Relaxed structures from a DFT study of Ni on Ga's site at the As core of the Lomer edge dislocation in GaAs (F-43m)

They can include metastable forms and reference structures, such as a clean host or a free molecule. Learned potentials proposed many of the starting structures, and made any amorphous part.

The defect in the dipole's cell (As280Ga279Ni, net moment 1.4 μB), relaxed in r2SCAN:
560
Lattice="19.9079 -20.1493 -2.0116 19.9108 20.1493 1.9971 0 0 16.0337" pbc="T T T"
Ga 19.952 -17.997 -0.012
As 22.048 -16.561 -0.01
As 18.086 -16.493 -0.007
Ga 24.439 -12.283 -0.011
Ga 20.449 -12.246 -0.009
Ga 16.55 -12.144 -0.01
Ga 12.634 -11.98 -0.008
As 26.516 -10.884 -0.011
As 18.535 -10.753 -0.008
As 22.461 -10.81 -0.01
As 10.617 -10.672 -0.005
As 14.641 -10.677 -0.008
Ga 8.625 -6.674 -0.002
Ga 12.601 -6.674 -0.007
Ga 16.506 -6.563 -0.008
Ga 20.379 -6.476 -0.009
Ga 24.391 -6.465 -0.01
Ga 28.484 -6.372 -0.011
Ga 32.574 -6.37 -0.012
As 10.614 -5.365 -0.004
As 6.719 -5.224 -0.002
As 14.509 -5.224 -0.006
As 18.363 -5.037 -0.008
As 22.326 -5.027 -0.009
As 26.366 -4.973 -0.01
As 34.68 -4.971 -0.012
As 30.524 -4.85 -0.011
Ga 9.394 -1.242 -0.005
Ga 11.829 -1.243 -0.002
Ga 5.545 -0.823 -0.002
Ga 15.68 -0.823 -0.006
Ga 1.533 -0.739 -0.001
Ga 19.696 -0.742 -0.007
Ga 23.734 -0.698 -0.008
Ga 37.296 -0.664 -0.014
Ga 27.832 -0.615 -0.01
Ni 33.343 -0.574 -0.01
As 32.788 -1.958 1.866
Ga 32.27 2.637 1.944
As 19.542 -19.4 1.991
Ga 18.298 -15.091 1.997
Ga 22.261 -15.14 1.994
As 20.334 -13.667 1.996
As 24.35 -13.738 1.993
As 16.475 -13.52 1.995
Ga 18.538 -9.361 1.996
Ga 22.465 -9.366 1.995
Ga 26.509 -9.392 1.994
Ga 10.615 -9.331 1.999
Ga 14.633 -9.332 1.996
As 8.605 -8.016 2.002
As 12.626 -8.016 1.998
As 16.584 -7.932 1.997
As 20.478 -7.9 1.996
As 24.471 -7.927 1.994
As 28.515 -7.875 1.992
Ga 10.61 -4.034 2
Ga 6.833 -3.862 2.003
Ga 14.39 -3.863 1.998
Ga 18.168 -3.625 1.996
Ga 22.141 -3.595 1.996
Ga 26.241 -3.513 1.993
Ga 34.764 -3.48 1.975
Ga 30.594 -3.338 1.989
As 8.786 -2.517 1.998
As 12.438 -2.518 2.003
As 5.108 -2.215 2.001
As 16.116 -2.214 1.999
As 20.055 -2.147 1.997
As 24.066 -2.118 1.995
As 36.967 -2.109 1.979
As 28.238 -2.026 1.989
Ga 8.183 1.907 2
Ga 13.045 1.907 2.001
Ga 4.054 2.099 2.002
Ga 17.179 2.097 1.999
Ga 21.196 2.146 1.997
Ga 25.136 2.204 1.993
Ga 35.95 2.212 1.953
Ga 28.804 2.667 1.971
As 10.617 3.103 2.001
As 6.242 3.465 1.999
As 14.991 3.461 2.002
As 19.099 3.582 2
As 23.073 3.638 1.998
As 26.781 3.928 1.991
As 34.281 3.92 1.986
As 30.545 4.257 1.98
Ga 8.604 7.719 2.001
Ga 12.632 7.719 2
Ga 16.704 7.864 2
Ga 20.696 7.9 1.999
Ga 24.593 8.008 1.996
Ga 28.512 8.168 1.993
As 10.618 9.242 2.001
As 14.627 9.265 2
As 18.682 9.336 2
As 22.607 9.396 1.998
As 26.505 9.471 1.996
Ga 24.632 13.586 1.997
Ga 16.746 13.689 1.999
Ga 20.757 13.677 1.998
As 18.81 15.125 1.998
As 22.774 15.111 1.997
Ga 33.202 -0.653 3.935
Ga 19.941 -18.004 3.996
As 22.039 -16.565 3.997
As 18.065 -16.511 3.996
Ga 24.437 -12.284 3.998
Ga 20.446 -12.249 4
Ga 16.548 -12.145 3.998
Ga 12.633 -11.983 4
As 26.515 -10.885 3.997
As 18.534 -10.754 4
As 22.459 -10.811 3.999
As 10.617 -10.674 4.003
As 14.639 -10.678 4
Ga 8.624 -6.675 4.007
Ga 12.601 -6.675 4.002
Ga 16.506 -6.563 4.001
Ga 20.378 -6.477 4
Ga 24.39 -6.466 3.998
Ga 28.479 -6.375 3.996
Ga 32.574 -6.374 3.997
As 10.614 -5.365 4.005
As 6.719 -5.224 4.006
As 14.508 -5.224 4.003
As 18.363 -5.037 4.001
As 22.326 -5.027 4
As 26.364 -4.973 3.996
As 34.676 -4.96 3.983
As 30.524 -4.854 3.988
Ga 9.393 -1.241 4.003
Ga 11.829 -1.242 4.006
Ga 5.542 -0.823 4.006
Ga 15.681 -0.823 4.003
Ga 1.525 -0.74 4.004
Ga 19.698 -0.742 4.001
Ga 23.738 -0.698 3.998
Ga 37.298 -0.694 3.982
Ga 27.834 -0.625 3.988
As 7.742 0.524 4.003
As 13.483 0.522 4.006
As 3.668 0.695 4.005
As 17.558 0.693 4.003
As 21.592 0.746 4.001
As 25.63 0.818 3.999
As 35.412 0.827 3.967
As 29.288 1.346 3.991
As 31.774 1.343 3.986
Ga 10.617 4.633 4.005
Ga 6.406 4.909 4.004
Ga 14.827 4.907 4.005
Ga 18.882 5.007 4.003
Ga 22.851 5.053 4.001
Ga 26.685 5.3 3.994
Ga 34.373 5.295 3.986
Ga 30.537 5.56 3.983
As 8.584 6.211 4.005
As 12.651 6.211 4.005
As 16.793 6.408 4.005
As 20.813 6.476 4.004
As 24.67 6.63 3.999
As 28.527 6.829 3.993
As 32.539 6.834 3.992
Ga 10.619 10.749 4.005
Ga 14.635 10.758 4.004
Ga 18.676 10.784 4.004
Ga 22.601 10.79 4.002
Ga 26.508 10.816 4
As 16.669 12.223 4.002
As 24.557 12.217 4.001
As 12.627 12.275 4.004
As 20.661 12.25 4.002
Ga 22.965 16.525 4.001
Ga 18.985 16.564 3.998
As 21.079 18.003 3.998
As 19.542 -19.402 6.004
Ga 18.289 -15.101 6.003
Ga 22.257 -15.143 6.002
As 20.327 -13.674 6.002
As 24.347 -13.74 6.001
As 16.475 -13.519 6.005
Ga 18.537 -9.362 6.004
Ga 22.464 -9.366 6.002
Ga 26.507 -9.394 6.002
Ga 10.615 -9.333 6.008
Ga 14.632 -9.334 6.004
As 8.605 -8.017 6.011
As 12.626 -8.017 6.006
As 16.582 -7.933 6.005
As 20.477 -7.901 6.004
As 24.471 -7.928 6.002
As 28.514 -7.876 6
Ga 10.61 -4.033 6.008
Ga 6.833 -3.862 6.011
Ga 14.39 -3.862 6.006
Ga 18.168 -3.625 6.005
Ga 22.141 -3.596 6.003
Ga 26.234 -3.519 6.001
Ga 34.814 -3.519 5.996
Ga 30.537 -3.371 5.996
As 8.786 -2.517 6.006
As 12.438 -2.518 6.011
As 5.109 -2.215 6.01
As 16.116 -2.214 6.007
As 20.055 -2.147 6.005
As 24.067 -2.116 6.003
As 36.977 -2.112 5.994
As 28.232 -2.023 6
As 32.819 -2.02 5.987
Ga 8.18 1.907 6.008
Ga 13.045 1.907 6.01
Ga 4.048 2.097 6.01
Ga 17.179 2.097 6.007
Ga 21.196 2.145 6.005
Ga 25.135 2.203 6.003
Ga 35.914 2.194 5.982
Ga 28.797 2.678 5.996
Ga 32.26 2.674 5.992
As 10.615 3.103 6.009
As 6.238 3.464 6.008
As 14.991 3.461 6.01
As 19.099 3.582 6.008
As 23.072 3.638 6.007
As 26.774 3.933 6.002
As 34.28 3.932 5.997
As 30.53 4.277 5.998
Ga 8.603 7.718 6.009
Ga 12.632 7.718 6.009
Ga 16.705 7.864 6.009
Ga 20.697 7.9 6.008
Ga 24.594 8.006 6.004
Ga 28.515 8.164 5.998
As 10.617 9.241 6.009
As 14.628 9.264 6.008
As 18.683 9.336 6.008
As 22.608 9.395 6.006
As 26.507 9.468 6.003
Ga 24.632 13.586 6.006
Ga 16.746 13.694 6
Ga 20.757 13.676 6.005
As 18.811 15.127 6.002
As 22.775 15.111 6.005
Ga 19.941 -18.004 8.011
As 22.039 -16.565 8.007
As 18.065 -16.511 8.01
Ga 24.437 -12.285 8.005
Ga 20.446 -12.249 8.005
Ga 16.548 -12.145 8.011
Ga 12.633 -11.983 8.013
As 26.514 -10.885 8.005
As 18.534 -10.755 8.008
As 22.459 -10.812 8.005
As 10.617 -10.674 8.013
As 14.639 -10.678 8.01
Ga 8.625 -6.675 8.015
Ga 12.601 -6.675 8.01
Ga 16.506 -6.563 8.009
Ga 20.378 -6.477 8.007
Ga 24.389 -6.467 8.006
Ga 28.475 -6.38 8.006
Ga 32.579 -6.381 8.005
As 10.614 -5.365 8.012
As 6.719 -5.224 8.014
As 14.508 -5.224 8.011
As 18.363 -5.037 8.009
As 22.326 -5.027 8.008
As 26.364 -4.974 8.006
As 34.684 -4.972 8.005
As 30.526 -4.857 8.006
Ga 9.393 -1.241 8.012
Ga 11.828 -1.242 8.014
Ga 5.541 -0.823 8.014
Ga 15.681 -0.823 8.011
Ga 1.526 -0.742 8.015
Ga 19.699 -0.742 8.01
Ga 23.738 -0.699 8.008
Ga 37.307 -0.7 8.003
Ga 27.831 -0.625 8.007
Ga 33.222 -0.626 8.004
As 7.742 0.523 8.012
As 13.483 0.522 8.014
As 3.667 0.694 8.014
As 17.559 0.693 8.011
As 21.592 0.746 8.01
As 25.63 0.818 8.009
As 35.418 0.822 8.002
As 29.285 1.346 8.006
As 31.77 1.347 8.005
Ga 10.616 4.632 8.013
Ga 6.403 4.908 8.012
Ga 14.827 4.907 8.014
Ga 18.882 5.006 8.012
Ga 22.851 5.053 8.011
Ga 26.682 5.303 8.007
Ga 34.374 5.3 8.003
Ga 30.529 5.573 8.005
As 8.582 6.21 8.013
As 12.651 6.21 8.013
As 16.793 6.408 8.013
As 20.812 6.476 8.013
As 24.667 6.632 8.009
As 28.52 6.836 8.007
As 32.537 6.837 8.004
Ga 10.618 10.747 8.013
Ga 14.637 10.757 8.012
Ga 18.675 10.786 8.011
Ga 22.602 10.789 8.01
Ga 26.511 10.812 8.009
As 16.668 12.227 8.008
As 24.56 12.214 8.009
As 12.629 12.272 8.011
As 20.662 12.25 8.01
Ga 22.967 16.525 8.009
Ga 18.994 16.558 8.008
As 21.081 18.003 8.007
As 19.543 -19.401 10.017
Ga 18.298 -15.091 10.01
Ga 22.261 -15.141 10.01
As 20.334 -13.667 10.008
As 24.35 -13.738 10.009
As 16.475 -13.52 10.015
Ga 18.538 -9.361 10.012
Ga 22.464 -9.366 10.009
Ga 26.507 -9.394 10.01
Ga 10.615 -9.331 10.017
Ga 14.633 -9.332 10.013
As 8.604 -8.016 10.019
As 12.626 -8.016 10.014
As 16.584 -7.932 10.013
As 20.477 -7.9 10.012
As 24.471 -7.928 10.01
As 28.514 -7.876 10.011
Ga 10.61 -4.034 10.017
Ga 6.834 -3.863 10.019
Ga 14.39 -3.863 10.014
Ga 18.168 -3.625 10.013
Ga 22.141 -3.596 10.012
Ga 26.234 -3.519 10.012
Ga 34.814 -3.519 10.014
Ga 30.537 -3.37 10.015
As 8.786 -2.517 10.014
As 12.438 -2.518 10.02
As 5.109 -2.215 10.019
As 16.116 -2.214 10.015
As 20.055 -2.147 10.014
As 24.067 -2.117 10.013
As 36.977 -2.112 10.012
As 28.233 -2.023 10.014
As 32.819 -2.02 10.022
Ga 8.18 1.906 10.016
Ga 13.045 1.906 10.018
Ga 4.048 2.097 10.019
Ga 17.179 2.096 10.016
Ga 21.196 2.145 10.015
Ga 25.135 2.203 10.016
Ga 35.914 2.194 10.022
Ga 28.797 2.678 10.016
Ga 32.26 2.674 10.017
As 10.615 3.103 10.017
As 6.238 3.464 10.016
As 14.991 3.461 10.018
As 19.099 3.582 10.017
As 23.072 3.638 10.015
As 26.774 3.933 10.012
As 34.281 3.932 10.01
As 30.53 4.277 10.012
Ga 8.603 7.717 10.017
Ga 12.632 7.718 10.017
Ga 16.705 7.864 10.017
Ga 20.695 7.901 10.016
Ga 24.594 8.007 10.015
Ga 28.514 8.164 10.016
As 10.617 9.241 10.017
As 14.629 9.264 10.017
As 18.681 9.339 10.017
As 22.607 9.396 10.015
As 26.507 9.468 10.015
Ga 24.633 13.585 10.013
Ga 16.752 13.684 10.016
Ga 20.759 13.675 10.015
As 18.812 15.126 10.014
As 22.775 15.111 10.013
Ga 19.952 -17.998 12.019
As 22.048 -16.562 12.014
As 18.087 -16.493 12.014
Ga 24.439 -12.284 12.014
Ga 20.448 -12.246 12.014
Ga 16.55 -12.144 12.018
Ga 12.634 -11.98 12.021
As 26.516 -10.884 12.014
As 18.535 -10.753 12.016
As 22.461 -10.81 12.014
As 10.617 -10.672 12.021
As 14.641 -10.677 12.017
Ga 8.625 -6.674 12.023
Ga 12.601 -6.674 12.018
Ga 16.506 -6.563 12.017
Ga 20.378 -6.477 12.016
Ga 24.389 -6.467 12.015
Ga 28.479 -6.375 12.016
Ga 32.574 -6.373 12.013
As 10.614 -5.365 12.021
As 6.719 -5.224 12.023
As 14.509 -5.224 12.019
As 18.363 -5.037 12.017
As 22.326 -5.027 12.016
As 26.364 -4.974 12.017
As 34.676 -4.96 12.027
As 30.524 -4.854 12.023
Ga 9.393 -1.241 12.02
Ga 11.829 -1.242 12.023
Ga 5.542 -0.823 12.023
Ga 15.681 -0.823 12.019
Ga 1.525 -0.74 12.026
Ga 19.698 -0.742 12.019
Ga 23.738 -0.698 12.019
Ga 37.299 -0.694 12.023
Ga 27.834 -0.625 12.025
As 7.742 0.523 12.02
As 13.483 0.522 12.023
As 3.668 0.695 12.024
As 17.558 0.693 12.02
As 21.592 0.746 12.019
As 25.63 0.818 12.019
As 35.413 0.827 12.037
As 29.288 1.346 12.02
As 31.774 1.343 12.023
Ga 10.617 4.632 12.021
Ga 6.405 4.909 12.021
Ga 14.827 4.907 12.022
Ga 18.882 5.007 12.021
Ga 22.851 5.053 12.019
Ga 26.685 5.3 12.021
Ga 34.373 5.295 12.021
Ga 30.537 5.56 12.027
As 8.583 6.211 12.021
As 12.651 6.211 12.021
As 16.793 6.408 12.022
As 20.812 6.476 12.02
As 24.67 6.63 12.019
As 28.527 6.829 12.02
As 32.539 6.834 12.015
Ga 10.618 10.747 12.021
Ga 14.637 10.756 12.021
Ga 18.675 10.786 12.023
Ga 22.601 10.79 12.019
Ga 26.508 10.816 12.018
As 16.668 12.227 12.025
As 24.557 12.217 12.017
As 12.629 12.272 12.023
As 20.661 12.251 12.02
Ga 22.967 16.524 12.018
Ga 18.994 16.558 12.021
As 21.081 18.003 12.018
Ga 33.203 -0.652 12.073
As 19.557 -19.397 14.021
Ga 18.303 -15.086 14.02
Ga 22.263 -15.139 14.019
As 20.337 -13.664 14.019
As 24.352 -13.737 14.018
As 16.476 -13.519 14.021
Ga 18.539 -9.361 14.021
Ga 22.465 -9.366 14.019
Ga 26.509 -9.392 14.019
Ga 10.616 -9.331 14.025
Ga 14.633 -9.332 14.021
As 8.605 -8.015 14.027
As 12.627 -8.016 14.023
As 16.584 -7.932 14.022
As 20.478 -7.9 14.02
As 24.472 -7.927 14.019
As 28.515 -7.875 14.02
Ga 10.61 -4.033 14.025
Ga 6.833 -3.862 14.028
Ga 14.39 -3.863 14.023
Ga 18.168 -3.625 14.021
Ga 22.141 -3.595 14.021
Ga 26.241 -3.513 14.021
Ga 34.764 -3.48 14.035
Ga 30.594 -3.338 14.022
As 8.786 -2.517 14.023
As 12.438 -2.518 14.028
As 5.108 -2.215 14.027
As 16.116 -2.214 14.024
As 20.055 -2.147 14.023
As 24.066 -2.118 14.022
As 36.967 -2.108 14.027
As 28.238 -2.027 14.024
Ga 8.183 1.907 14.025
Ga 13.045 1.907 14.026
Ga 4.054 2.099 14.027
Ga 17.179 2.097 14.024
Ga 21.196 2.146 14.023
Ga 25.135 2.204 14.024
Ga 28.804 2.667 14.04
As 10.617 3.103 14.025
As 6.242 3.465 14.025
As 14.991 3.461 14.027
As 19.099 3.582 14.025
As 23.073 3.638 14.023
As 26.781 3.927 14.023
As 34.282 3.92 14.021
As 30.545 4.258 14.03
Ga 8.604 7.718 14.025
Ga 12.632 7.718 14.025
Ga 16.704 7.864 14.026
Ga 20.696 7.9 14.024
Ga 24.593 8.008 14.022
Ga 28.513 8.168 14.021
As 10.618 9.241 14.026
As 14.628 9.264 14.026
As 18.683 9.336 14.025
As 22.607 9.396 14.023
As 26.505 9.471 14.021
Ga 24.631 13.586 14.022
Ga 16.746 13.694 14.032
Ga 20.757 13.676 14.025
As 18.81 15.128 14.026
As 22.774 15.112 14.022
As 32.791 -1.956 14.143
Ga 35.952 2.213 14.05
Ga 32.269 2.637 14.064
As 7.745 0.524 16.028
As 13.483 0.522 16.031
As 3.674 0.696 16.031
As 17.557 0.694 16.028
As 21.589 0.746 16.027
As 25.624 0.815 16.026
As 35.407 0.84 16.017
As 31.833 1.21 16.021
As 29.322 1.319 16.022
Ga 10.617 4.633 16.03
Ga 6.407 4.909 16.029
Ga 14.827 4.907 16.03
Ga 18.882 5.007 16.029
Ga 22.851 5.053 16.027
Ga 26.682 5.302 16.024
Ga 34.373 5.296 16.02
Ga 30.532 5.57 16.022
As 8.584 6.212 16.03
As 12.651 6.211 16.03
As 16.792 6.408 16.03
As 20.812 6.476 16.029
As 24.668 6.631 16.026
As 28.521 6.834 16.024
As 32.539 6.837 16.021
Ga 10.619 10.749 16.029
Ga 14.635 10.758 16.029
Ga 18.676 10.784 16.029
Ga 22.601 10.79 16.027
Ga 26.509 10.816 16.026
As 16.67 12.223 16.03
As 24.558 12.217 16.026
As 12.627 12.275 16.03
As 20.661 12.25 16.028
Ga 22.965 16.525 16.027
Ga 18.985 16.564 16.031
As 21.079 18.003 16.027
